Calculated properties

According to r2SCAN meta-GGA, a Ga atom (bonded to 4 O; to 5 O without the defect; 2.37 Å from the defect) at an O vacancy holding one H (charge +1; as H on metal; the missing O was bonded to 3 Ga; nearest metals Ga at 1.9 Å, Ga at 2.4 Å, Ga at 2.8 Å, Zn at 2.9 Å and Zn at 3.4 Å) in amorphous Ga-Zn oxide (Ga:Zn = 1:1) (remark: not checked against measurements; a learned potential made the glass; without the cell's charged background, about 0.2 eV higher per unit of positive charge; with the core hole its sign may differ) has an initial-state ΔBE(Ga 1s) vs. the Ga mean in the defect-free film of 0.51 eV and a change in the atom's initial-state Ga 1s binding energy on introducing the defect of 0.36 eV. At the r2SCAN meta-GGA level, a Ga atom (bonded to 4 O; 3.22 Å from the defect) at an O vacancy holding one H (charge +1; as H on metal; the missing O was bonded to 1 In and 2 Ga; nearest metals Ga at 1.7 Å, In at 2.1 Å, Ga at 2.3 Å, Ga at 3.2 Å and Ga at 3.4 Å) in amorphous indium-gallium oxide (1:5 In:Ga) (remark: not checked against measurements; a learned potential made the glass; without the cell's charged background, about 0.2 eV higher per unit of positive charge; with the core hole its sign may differ) shows an initial-state ΔBE(Ga 1s) vs. the Ga mean in the defect-free film of 0.19 eV and a change in the atom's initial-state Ga 1s binding energy on introducing the defect of 0.05 eV. According to r2SCAN meta-GGA, a Ga atom (bonded to 4 O; 2.53 Å from the defect) at interstitial H (charge -1; as H on metal; nearest metals Zn at 1.6 Å, Zn at 1.8 Å, Ga at 2.5 Å, Zn at 3.1 Å and Zn at 3.3 Å) in a-In–Ga–Zn–O with cation ratio In:Ga:Zn = 1:3:6 (remark: not checked against measurements; a learned potential made the glass; usually not the lowest form at this charge; without the cell's charged background, about 0.2 eV higher per unit of positive charge; with the core hole its sign may differ) has an initial-state ΔBE(Ga 1s) vs. the Ga mean in the defect-free film of -0.14 eV and a change in the atom's initial-state Ga 1s binding energy on introducing the defect of 0.46 eV. At the r2SCAN meta-GGA level, a Ga atom (bonded to 4 O; 2.95 Å from the defect) at an O vacancy (charge +2; the missing O was bonded to 2 In, 1 Ga and 1 Zn; nearest metals Zn at 2.2 Å, In at 2.3 Å, In at 2.3 Å, Ga at 2.9 Å and Ga at 3.2 Å) in a-In–Ga–Zn–O with cation ratio In:Ga:Zn = 1:3:2 (remark: not checked against measurements; a learned potential made the glass; without the cell's charged background, about 0.2 eV higher per unit of positive charge; with the core hole its sign may differ) shows an initial-state ΔBE(Ga 1s) vs. the Ga mean in the defect-free film of 0.78 eV and a change in the atom's initial-state Ga 1s binding energy on introducing the defect of 0.59 eV. According to r2SCAN meta-GGA, a Ga atom (bonded to 4 O; 3.05 Å from the defect) at an O vacancy holding two H (charge 0; as two H on metals; the missing O was bonded to 2 In and 1 Zn; nearest metals Zn at 2.0 Å, In at 2.1 Å, Zn at 2.9 Å, In at 3.1 Å and Zn at 3.4 Å) in a-In–Ga–Zn–O with cation ratio In:Ga:Zn = 2:1:2 (remark: not checked against measurements; a learned potential made the glass; includes a lasting rearrangement of the glass; with the core hole its sign may differ) has an initial-state ΔBE(Ga 1s) vs. the Ga mean in the defect-free film of 0.09 eV and a change in the atom's initial-state Ga 1s binding energy on introducing the defect of 0.00 eV. According to r2SCAN meta-GGA, a Ga atom (bonded to 4 O; 3.75 Å from the defect) at an O vacancy (charge +2; the missing O was bonded to 2 In and 1 Ga; nearest metals In at 2.3 Å, In at 2.4 Å, Ga at 3.3 Å, In at 3.4 Å and In at 3.6 Å) in amorphous indium-gallium oxide (1:1 In:Ga) (remark: not checked against measurements; a learned potential made the glass; without the cell's charged background, about 0.2 eV higher per unit of positive charge; with the core hole its sign may differ) has an initial-state ΔBE(Ga 1s) vs. the Ga mean in the defect-free film of 0.27 eV and a change in the atom's initial-state Ga 1s binding energy on introducing the defect of 0.34 eV. According to r2SCAN meta-GGA, a Ga atom (bonded to 5 O; 3.91 Å from the defect) at an O vacancy holding two H (charge +2; as one H on metal and a hydroxyl; the missing O was bonded to 2 In and 2 Ga; nearest metals Ga at 1.7 Å, In at 2.3 Å, In at 2.4 Å, Ga at 2.6 Å and In at 3.5 Å) in a-In–Ga–Zn–O with cation ratio In:Ga:Zn = 3:2:1 (remark: not checked against measurements; a learned potential made the glass; without the cell's charged background, about 0.2 eV higher per unit of positive charge; with the core hole its sign may differ) has an initial-state ΔBE(Ga 1s) vs. the Ga mean in the defect-free film of 0.06 eV and a change in the atom's initial-state Ga 1s binding energy on introducing the defect of 0.15 eV. At the r2SCAN meta-GGA level, a Ga atom (bonded to 5 O; 3.87 Å from the defect) at interstitial H (charge -1; as a hydroxyl; nearest metals Zn at 2.4 Å, Zn at 2.4 Å, Ga at 2.8 Å, In at 2.9 Å and Ga at 3.0 Å) in a-In–Ga–Zn–O with cation ratio In:Ga:Zn = 2:1:1 (remark: not checked against measurements; a learned potential made the glass; it may ionize in a larger cell; metals trap two of the electrons, and in HSE06 such forms are almost never as stable as charge +1; without the cell's charged background, about 0.2 eV higher per unit of positive charge; with the core hole its sign may differ) shows an initial-state ΔBE(Ga 1s) vs. the Ga mean in the defect-free film of -0.23 eV and a change in the atom's initial-state Ga 1s binding energy on introducing the defect of -0.01 eV. At the r2SCAN meta-GGA level, a Ga atom (bonded to 4 O; 3.53 Å from the defect) at an O vacancy (charge 0; the missing O was bonded to 3 In and 1 Ga; nearest metals In at 1.7 Å, In at 2.3 Å, Ga at 2.5 Å, Ga at 2.8 Å and In at 2.8 Å) in a-In–Ga–Zn–O with cation ratio In:Ga:Zn = 2:3:1 (remark: not checked against measurements; a learned potential made the glass; with the core hole its sign may differ) shows an initial-state ΔBE(Ga 1s) vs. the Ga mean in the defect-free film of 0.51 eV and a change in the atom's initial-state Ga 1s binding energy on introducing the defect of 0.12 eV. At the r2SCAN meta-GGA level, a Ga atom (neighbours O at 1.88, 1.92, 1.93 and 1.98 Å; H at 1.66 Å; nearest metal Ga at 2.80 Å; 1.66 Å from the defect) at interstitial H (charge -1; as H on metal; nearest metals Ga at 1.7 Å, Ga at 1.9 Å, Ga at 2.7 Å, Ga at 3.3 Å and Ga at 3.4 Å) in amorphous gallium-zinc oxide (5:1 Ga:Zn) (remark: not checked against measurements; a learned potential made the glass; usually not the lowest form at this charge; without the cell's charged background, about 0.2 eV higher per unit of positive charge; with the core hole its sign may differ) shows an initial-state ΔBE(Ga 1s) vs. the Ga mean in the defect-free film of -0.12 eV and a change in the atom's initial-state Ga 1s binding energy on introducing the defect of -0.32 eV. At the r2SCAN meta-GGA level, a Ga atom (bonded to 4 O; 2.76 Å from the defect) at an O vacancy holding two H (charge +2; as one H on metal and a hydroxyl; the missing O was bonded to 3 Ga; nearest metals Ga at 1.5 Å, Zn at 2.9 Å, Ga at 3.0 Å, Ga at 3.0 Å and Ga at 3.0 Å) in a-In–Ga–Zn–O with cation ratio In:Ga:Zn = 1:4:1 (remark: not checked against measurements; a learned potential made the glass; includes a lasting rearrangement of the glass; without the cell's charged background, about 0.2 eV higher per unit of positive charge; with the core hole its sign may differ) shows an initial-state ΔBE(Ga 1s) vs. the Ga mean in the defect-free film of 0.41 eV and a change in the atom's initial-state Ga 1s binding energy on introducing the defect of 0.27 eV. According to r2SCAN meta-GGA, a Ga atom (bonded to 4 O; 3.94 Å from the defect) at an O vacancy holding two H (charge +2; as one H on metal and a hydroxyl; the missing O was bonded to 2 Ga and 1 Zn; nearest metals Ga at 1.7 Å, Zn at 2.0 Å, Ga at 2.9 Å, Zn at 3.0 Å and Ga at 3.3 Å) in amorphous gallium-zinc oxide (1:5 Ga:Zn) (remark: not checked against measurements; a learned potential made the glass; without the cell's charged background, about 0.2 eV higher per unit of positive charge; with the core hole its sign may differ) has an initial-state ΔBE(Ga 1s) vs. the Ga mean in the defect-free film of -0.12 eV and a change in the atom's initial-state Ga 1s binding energy on introducing the defect of 0.03 eV. At the r2SCAN meta-GGA level, a Ga atom (bonded to 5 O; to 4 O without the defect; 3.85 Å from the defect) at interstitial H (charge -1; as a hydroxyl; nearest metals Ga at 2.5 Å, In at 2.7 Å, Ga at 2.8 Å, Ga at 3.0 Å and In at 3.1 Å) in amorphous In-Ga oxide (In:Ga = 1:2) (remark: not checked against measurements; a learned potential made the glass; metals trap two of the electrons, and in HSE06 such forms are almost never as stable as charge +1; without the cell's charged background, about 0.2 eV higher per unit of positive charge; with the core hole its sign may differ) shows an initial-state ΔBE(Ga 1s) vs. the Ga mean in the defect-free film of 0.21 eV and a change in the atom's initial-state Ga 1s binding energy on introducing the defect of -0.07 eV. At the r2SCAN meta-GGA level, a Ga atom (bonded to 4 O; 2.66 Å from the defect) at interstitial H (charge -1; as a hydroxyl; nearest metals Ga at 2.5 Å, Zn at 2.6 Å, Ga at 2.7 Å, Zn at 2.7 Å and Zn at 2.7 Å) in amorphous gallium-zinc oxide (1:2 Ga:Zn) (remark: not checked against measurements; a learned potential made the glass; metals trap two of the electrons, and in HSE06 such forms are almost never as stable as charge +1; without the cell's charged background, about 0.2 eV higher per unit of positive charge; with the core hole its sign may differ) shows an initial-state ΔBE(Ga 1s) vs. the Ga mean in the defect-free film of 0.33 eV and a change in the atom's initial-state Ga 1s binding energy on introducing the defect of -0.12 eV. According to r2SCAN meta-GGA, a Ga atom (bonded to 5 O; 2.87 Å from the defect) at interstitial H (charge -1; as H on metal; nearest metals Ga at 1.6 Å, Ga at 2.0 Å, Ga at 2.7 Å, Ga at 2.9 Å and Ga at 2.9 Å) in amorphous Ga2O3 (remark: not checked against measurements; a learned potential made the glass; usually not the lowest form at this charge; without the cell's charged background, about 0.2 eV higher per unit of positive charge; with the core hole its sign may differ) has an initial-state ΔBE(Ga 1s) vs. the Ga mean in the defect-free film of -0.12 eV and a change in the atom's initial-state Ga 1s binding energy on introducing the defect of -0.09 eV. According to r2SCAN meta-GGA, a Ga atom (bonded to 4 O; 3.05 Å from the defect) at interstitial H (charge -1; as H on metal; nearest metals Zn at 1.6 Å, In at 2.0 Å, In at 2.7 Å, Ga at 3.1 Å and In at 3.4 Å) in amorphous In-Ga-Zn oxide (In:Ga:Zn = 3:1:1) (remark: not checked against measurements; a learned potential made the glass; usually not the lowest form at this charge; without the cell's charged background, about 0.2 eV higher per unit of positive charge; with the core hole its sign may differ) has an initial-state ΔBE(Ga 1s) vs. the Ga mean in the defect-free film of 0.21 eV and a change in the atom's initial-state Ga 1s binding energy on introducing the defect of 0.03 eV. At the r2SCAN meta-GGA level, a Ga atom (neighbours O at 1.83, 1.84 and 1.85 Å; H at 1.52 Å; nearest metal Ga at 2.97 Å; 1.52 Å from the defect) at an O vacancy with one H 3.1 Å away (charge -1; as H on metal; the missing O was bonded to 1 In, 2 Ga and 1 Zn; the metals nearest to the vacant site are Zn at 1.6 Å, In at 2.0 Å, Ga at 2.3 Å, In at 3.2 Å and Ga at 3.4 Å) in reduced-density amorphous InGaZnO₄ (ρ = 5.24 g cm⁻³) (remark: not checked against measurements; a learned potential made the glass; it may ionize in a larger cell; metals trap two of the electrons, and in HSE06 such forms are almost never as stable as charge +1; without the cell's charged background, about 0.2 eV higher per unit of positive charge; with the core hole its sign may differ) shows an initial-state ΔBE(Ga 1s) vs. the Ga mean in the defect-free film of -0.26 eV and a change in the atom's initial-state Ga 1s binding energy on introducing the defect of -0.35 eV. According to r2SCAN meta-GGA, a Ga atom (bonded to 4 O; 3.49 Å from the defect) at an O vacancy holding two H (charge +2; as one H on metal and a hydroxyl; the missing O was bonded to 2 In, 1 Ga and 1 Zn; nearest metals Zn at 2.0 Å, In at 2.2 Å, In at 2.3 Å, Ga at 2.5 Å and In at 3.4 Å) in amorphous In-Ga-Zn oxide (In:Ga:Zn = 1:2:1) (remark: not checked against measurements; a learned potential made the glass; without the cell's charged background, about 0.2 eV higher per unit of positive charge; with the core hole its sign may differ) has an initial-state ΔBE(Ga 1s) vs. the Ga mean in the defect-free film of -0.21 eV and a change in the atom's initial-state Ga 1s binding energy on introducing the defect of 0.19 eV. At the r2SCAN meta-GGA level, a Ga atom (bonded to 4 O; 3.19 Å from the defect) at an O vacancy holding one H (charge +1; as H on metal; the missing O was bonded to 2 Ga and 1 Zn; nearest metals Ga at 1.8 Å, Zn at 2.2 Å, Ga at 2.9 Å, Zn at 3.1 Å and Zn at 3.2 Å) in a-In–Ga–Zn–O with cation ratio In:Ga:Zn = 1:1:2 (remark: not checked against measurements; a learned potential made the glass; includes a lasting rearrangement of the glass; without the cell's charged background, about 0.2 eV higher per unit of positive charge; with the core hole its sign may differ) shows an initial-state ΔBE(Ga 1s) vs. the Ga mean in the defect-free film of -0.12 eV and a change in the atom's initial-state Ga 1s binding energy on introducing the defect of -0.05 eV. At the r2SCAN meta-GGA level, a Ga atom (bonded to 4 O; 3.49 Å from the defect) at an O vacancy (charge 0; the missing O was bonded to 3 Zn; nearest metals Zn at 1.6 Å, Zn at 1.7 Å, Zn at 2.1 Å, Zn at 3.0 Å and Zn at 3.0 Å) in a-In–Ga–Zn–O with cation ratio In:Ga:Zn = 1:1:4 (remark: not checked against measurements; a learned potential made the glass; with the core hole its sign may differ) shows an initial-state ΔBE(Ga 1s) vs. the Ga mean in the defect-free film of -0.23 eV and a change in the atom's initial-state Ga 1s binding energy on introducing the defect of 0.04 eV. At the r2SCAN meta-GGA level, a Ga atom (bonded to 5 O; 2.41 Å from the defect) at interstitial H (charge +1; as a hydroxyl; nearest metals Ga at 2.4 Å, Ga at 2.4 Å, Ga at 2.4 Å, In at 2.8 Å and In at 2.9 Å) in amorphous In-Ga oxide (In:Ga = 2:1) (remark: not checked against measurements; a learned potential made the glass; without the cell's charged background, about 0.2 eV higher per unit of positive charge; with the core hole its sign may differ) shows an initial-state ΔBE(Ga 1s) vs. the Ga mean in the defect-free film of 0.45 eV and a change in the atom's initial-state Ga 1s binding energy on introducing the defect of 0.40 eV. At the r2SCAN meta-GGA level, a Ga atom (bonded to 4 O; 3.08 Å from the defect) at an O vacancy holding one H (charge +1; as H on metal; the missing O was bonded to 2 Ga and 1 Zn; nearest metals Ga at 1.7 Å, Zn at 2.0 Å, Ga at 2.5 Å, Zn at 2.9 Å and Ga at 3.1 Å) in amorphous gallium-zinc oxide (2:1 Ga:Zn) (remark: not checked against measurements; a learned potential made the glass; includes a lasting rearrangement of the glass; without the cell's charged background, about 0.2 eV higher per unit of positive charge; with the core hole its sign may differ) shows an initial-state ΔBE(Ga 1s) vs. the Ga mean in the defect-free film of -0.24 eV and a change in the atom's initial-state Ga 1s binding energy on introducing the defect of -0.04 eV. At the r2SCAN meta-GGA level, a Ga atom (bonded to 4 O; 3.42 Å from the defect) at an O vacancy with one H 2.1 Å away (charge -1; as H on metal; the missing O was bonded to 3 In; the metals nearest to the vacant site are In at 1.8 Å, In at 2.1 Å, In at 2.5 Å, In at 3.7 Å and In at 3.7 Å) in a-In–Ga–Zn–O with cation ratio In:Ga:Zn = 3:1:2 (remark: not checked against measurements; a learned potential made the glass; the structure isn't a minimum in HSE06; it may ionize in a larger cell; metals trap two of the electrons, and in HSE06 such forms are almost never as stable as charge +1; without the cell's charged background, about 0.2 eV higher per unit of positive charge; with the core hole its sign may differ) shows an initial-state ΔBE(Ga 1s) vs. the Ga mean in the defect-free film of 0.10 eV and a change in the atom's initial-state Ga 1s binding energy on introducing the defect of 0.15 eV. According to r2SCAN meta-GGA, a Ga atom (bonded to 5 O; 2.60 Å from the defect) at interstitial H (charge -1; as H on metal; nearest metals In at 1.8 Å, In at 2.3 Å, Ga at 2.4 Å, Ga at 2.6 Å and Ga at 2.9 Å) in amorphous indium-gallium oxide (3:1 In:Ga) (remark: not checked against measurements; a learned potential made the glass; it may ionize in a larger cell; usually not the lowest form at this charge; without the cell's charged background, about 0.2 eV higher per unit of positive charge; with the core hole its sign may differ) has an initial-state ΔBE(Ga 1s) vs. the Ga mean in the defect-free film of -0.36 eV and a change in the atom's initial-state Ga 1s binding energy on introducing the defect of -0.01 eV.